Task: estimate the r2SCAN result for the (11-22) surface of Zr5Sn4 [P63/mcm].
Answer: work function 4.09 eV

Task: estimate the r2SCAN result for a (010)-oriented surface of Ge1 Ni2 P1 [Pbcm, no. 57] (no spin).
Answer: work function 4.99 eV

Q: What does r2SCAN give for a (211)-oriented surface of Hf1 Mo1 V1 [Imma, no. 74]?
A: The work function is 3.88 eV.

Q: What does r2SCAN give for the (107) surface of HfTa2B4 [Immm]?
A: The work function is 4.57 eV.

Q: What does r2SCAN give for a (10-14)-oriented surface of Ca2 Ge3 Zn1 [P6_3/mmc, no. 194]?
A: The work function is 3.89 eV.

Q: What does r2SCAN give for the (221) surface of FeAl6 [Cmcm] (no spin)?
A: The work function is 4.41 eV.

Q: What does r2SCAN give for a (31-1)-oriented surface of Co1 Ge2 Zr2 [C2/m, no. 12]?
A: The work function is 4.10 eV.

Task: estimate the r2SCAN result for a (110)-oriented surface of Pt8 V1 [I4/mmm, no. 139].
Answer: work function 5.44 eV